Simulation summary

At the EAM (force field) level, NiAgPt (#74) (at 4.5 GPa) shows a volume per atom of 14 A^3/atom.
According to r²SCAN, CuMnO<sub>2</sub> (#2) (-1% uniaxial strain along [100]) has a calculated electronic band gap of 0.9 eV.
At the HSE06 level, Mg<sub>2</sub>MnN<sub>3</sub> (#2) (-3% uniaxial strain along [001]) (remark: doubtful: the step to a band edge, which was taken from another method's bands, may not hold here) shows a calculated electronic band gap of 2.1 eV.
According to MGGAC, Ca6SO2Br6 (P-31m) (on the lattice of Ca6SO2Cl6) has a m<sub>e</sub>* of 0.71 mₑ.